Simulation summary

r²SCAN gives Mg2ZnS3 (Cc) a crystal density of 2.69 g/cc, an energy relative to the most stable decomposition products of 31 meV/atom and a cohesive energy per atom of 3.71 eV per atom.
r²SCAN gives Ga2ZnTa (P4/mmm, tetragonal) a magnetic moment per atom of 0.0 Bohr magnetons per atom.